First-principles data

sinoite (Si2N2O), C–P defect pair (C_N–P_Si), charge +1, C1 symmetry by HSE06 at r2SCAN's lattice → P–O bond length at the defect 1.557 Å, C–P bond length at the defect 1.733 Å
V_O–NH complex near the o-Hf0.5Zr0.5O2(100)/a-Al2O3 interface, 0.0 Å into the amorphous Al2O3 from interface 1 by TASK (remark: one site in one model; a metastable level in HSE06; the glass itself may hold the carrier; the passivant doesn't stay bonded at the defect; the same calculation in HSE06 missed its lab check) → (+1/0) charge transition level above the VBM of orthorhombic Hf0.5Zr0.5O2 0.99 eV
α-cristobalite SiO2(101) surface with 4.9 single silanol groups per nm², surface O atom (bonded to H and Si, and to In of the adsorbate; level with the adsorbate-free surface's top heavy atom) beside the adsorbed product of the step O-InEt2* + O3 → O-InEt(OOOEt)* (earlier: InEt3 binds at O-H and loses Et as C2H6), coverage 0.61 per nm² by r2SCAN+rVV10 (remark: the product may have lower forms) → length of the O–H bond 0.97 Å, length of the O–Si bond 1.66 Å, O(surface)-In(adsorbate) bond distance 2.37 Å
TiN(111), with a full layer of NH in the places of the next N, reaction N-H* + Ta(NMe2)5 → N-Ta(NMe2)4* + HNMe2 (first ligand exchange), 0.93 nm² cell by RPBE//r2SCAN+rVV10 (remark: not checked against measurements) → reactant adsorption energy (negative if bound) 0.57 eV, reaction energy from separated reactants to separated products 2.28 eV, energy change from the separated reactants to the separated products, at the energetically preferred site found 1.66 eV, E(adsorbed products) − E(separated reactants), before desorption 4.45 eV